Calculated properties

LDA predicts that Se in P3_121 (external pressure of 4.5 GPa) has an enthalpy relative to the C2/m phase of -43.51 meV/atom.